Simulation summary

| crystal | space group | case | functional | calculated band-gap energy [eV] |
|---|---|---|---|---|
| Fe3Zn | P-6m2 | - | HSE12 | 0.0 |
| Cs₂ZrBr₅I | I4mm | -0.8% biaxial strain in the (100) plane | LDA | 2.1 |